## OH/H-terminated Si0.5Ge0.5(100) (OH on Si and H on Ge of each dimer, alternating sides along the row), Ti atom (in C6H18N3Ti; bonded to 3 N, and to O of the surface) of the adsorbed product of the step O-H* + Ti(NMe2)4 → O-Ti(NMe2)3* + HNMe2, coverage 0.82 × 10¹⁴ cm⁻²
r2SCAN on r2SCAN+rVV10 geometries results
remark: one random arrangement of the alloy; the product may have lower forms; less sure, as electrons probably drifted into a level that the hole pulls down
Bader charge of Ti (with the core hole, counting its charge): 1.80 e
adsorbate's gain of Bader electrons with the core hole (which overstates the charge transfer): 0.31

## WCl5 + bare wurtzite ZnO(10-10) system, intact molecule, surface coverage 0.75 nm^-2
HSE06-D3//r2SCAN+rVV10 results
remark: not checked against measurements; a bond of the surface opens
adsorption energy (negative if bound): -3.93 eV

## tetragonal (P42/nmc) Hf0.5Zr0.5O2 with Ca on 6.25% of the cation sites and compensating vacancies on 3.12% of the O sites, clamped to the polar phase's (111) plane at +2% biaxial strain, in its own lowest orientation, one quasi-random Hf15Zr15Ca2O62 cell
r2SCAN+rVV10 results
remark: the tetragonal cell is distorted, and is tetragonal only on average
mean bond length of Ca: 2.373 Å

## pristine Al(111), ordered monolayer of the thiol C10H5F17S (R-SH → RS* + ½ H2, R = 1H,1H,2H,2H-perfluorodecyl), coverage 2.9 molecules nm⁻², 1 per surface cell
BEEF-vdW on rev-vdW-DF2 geometries results
remark: this kind of calculation missed its lab check; such changes were mostly too negative; a thicker slab binds a little more weakly
change in work function on coating: 0.31 eV

## (101)-oriented alpha-cristobalite SiO2 with 4.9 Q3 Si-OH surface sites per nm², band of the O-H stretch of weakly hydrogen-bonded OH bonded to La and Si (mixed with the O-H stretch of weakly hydrogen-bonded OH bonded to Si; one mode per cell) at the reacting site after the step La-O-H* + Hf(NMe2)4 → La-O-Hf(NMe2)3* + HNMe2 (earlier: LaCp3 binds at O-H and loses Cp as CpH, then H2O replaces the grafted group's Cp with OH, releasing CpH (twice)), A_cell = 1.6 nm²
r2SCAN+rVV10 results
remark: not checked against measurements; other bonds also changed, which the equation doesn't show; the product may have lower forms
infrared intensity (per cell, field normal to the surface): 1.4 km/mol

## aqueous conversion of [Fe(C6H15NO3)(H2O)5]³⁺ (octahedral, sextet, ligand bound by 1 alcohol O, protonated at alcohol O ×2 and amine N) to [Fe(C6H16NO3)(OH)(H2O)4]³⁺ (octahedral, sextet, ligand bound by 1 alcohol OH, protonated at alcohol O ×2, amine N and coordinated alcohol O), balanced by liquid water; ligand, in any protonation state: triethanolamine
LC-ωPBE-D3(BJ)/SMD//B3LYP-D4 with no outer waters results
remark: not checked against measurements
standard Gibbs energy change at 25 °C: 18.6 kJ/mol

## InN, N vacancy, charge state +3
PBEsol (partly with r2SCAN force constants) + T-matrix results
remark: not checked against measurements; the defect's scattering is probably a little low; a charged defect's resonance can depend on the cell's size; the host's gap nearly or wholly closes in this functional; a lower structure may have been missed; this charge state may not be the stable one
lowest resonant phonon-scattering frequency (sharp or broad, from the scattering phase shifts): 1.7 THz

## MgO, complex of a Mg-site vacancy and a F substitutional on O, charge +2, spin 3/2, about C2v symmetry, nucleus: O with 6 Mg at 2.04 to 2.14 Å, 2.95 Å from the atom with the most spin, mean of 2 alike
PBEsol on HSE06 geometries results
remark: HSE06, which gave the structure, may spread the hole too far
isotropic ¹⁷O hyperfine coupling a: -0.36 MHz
axial ¹⁷O hyperfine coupling b (A∥ = a + 2b): -2.23 MHz
quadrupole coupling eQVzz/h of ¹⁷O: -0.68 MHz
net spin on the atom (in its Voronoi cell): 0.043 electrons

## Σ = 13 (431)[-111] symmetrical tilt grain boundary decorated with nickel in face-centred cubic Cu, sitting substitutionally on Cu positions, solute excess counted as 1.02 solute atoms per nm²
PBEsol + Landauer transport results
remark: the same calculation in r2SCAN missed its lab check on pure metals' clean boundaries; the solute hardly binds there; the solute's site lies off the boundary plane; may not be converged
specific resistance added to the clean boundary's: 0.010 fΩ m²
specific resistance: 0.151 fΩ m²
mean electron reflection probability: 14.9 %
Landauer conductance per area: 0.9852 ×10¹⁵ S/m²

## a-InZnO (In:Zn = 5:1), O atom (neighbours Zn at 1.86 Å (which has 4 O), In at 2.03 Å (5 O), In at 2.12 Å (5 O); 2.11 Å from the defect) at an O vacancy (charge +2; the missing O was bonded to 3 In; nearest metals In at 2.1 Å, In at 2.1 Å, In at 2.7 Å, Zn at 3.0 Å and In at 3.8 Å)
r2SCAN with a full core hole results
remark: such values missed their lab check; a learned potential made the glass
shift of the onset of the O K-edge absorption (relative to the same atom without the defect): -0.16 eV
shift of the centroid of the O K-edge absorption (relative to the same atom without the defect): -0.13 eV

## cubic NTi in #225, N adatom on the (100) surface, unreconstructed, with the step along [010], on the vicinal (501) surface with terraces 10.5 Å wide, one N per 8.4 Å of step, with N at the step, bonded to 1 N of the terrace, 1 Ti of the step's foot and 1 Ti of the terrace
PBEsol results
remark: not checked against measurements; on a coarse k-mesh; may be a saddle
energy above its best site at the step: 1.51 eV

## HfSSe (S-Hf-Se from the bottom) on SnS2 bilayer with both layers on AbC sites, stacking listed bottom to top, anions in uppercase, layers strained to a common in-plane lattice constant
LDA results
remark: not checked against measurements
interlayer spacing between the facing atomic planes: 2.797 Å
electrostatic potential step (vacuum above minus below): 44.2 mV
interlayer shear mode of rigid layers: 18.7 cm-1
interlayer breathing mode of rigid layers: 34.1 cm-1